| Crystal | Space group | Case | Functional | Calculated E_gap [eV] |
|---|---|---|---|---|
| TiIr₂ | No. 62 | - | DFT-LDA | 0.00 |
| NiAgCu₂ | No. 10 | - | optB86b-vdW | 0.00 |
| NaAuSe | No. 194 | at the lattice parameters of NaAuTe | HSE | 0.00 |
| Cs₂KMoF₆ | No. 225 | - | DD-r²SCANH | 7.08 |